Simulation summary

- hexagonal Al<sub>3</sub>AsSb<sub>2</sub> (P6<sub>3</sub>mc, no. 186), neutral aluminum on the arsenic site (Al<sub>As</sub>), 48-atom cell: PBEsol+SOC (remark: doubtful: the moment doesn't fit the electron count, so bands are partly filled on this k-mesh) total spin magnetic moment of the cell 1.532 μB, max. atomic spin moment m<sub>s</sub> 0.104 μB, maximum absolute site-resolved orbital moment m<sub>orb</sub> 0.002 μB